DFT results

crystal, space group, case, method, remark, electron effective mass [m_e]
Ge2ZrSnO6, R3m, -1% biaxial strain in the (10-10) plane, LAK, -, 0.70
HfZr3S8, I-42m, at 0.5 GPa, GFN1-xTB (tight binding), doubtful, 1.90
Zn2ZrTiO6, R3, -, DFT (PBE), doubtful, 3.25
LaAlY2O6, P3m1, on the lattice of LaScY2O6, DFT (PBE), -, 0.56
montroydite (mercuric oxide), Pnma, -, r2SCAN+D3(BJ), doubtful, 1.06
YScBN3, Imm2, -, DFT (r2SCAN), -, 0.44
MgCd2ZnS4, Cm, -, TPSS, -, 0.19
AlBN2, P3m1, -, mBJ, doubtful, 1.13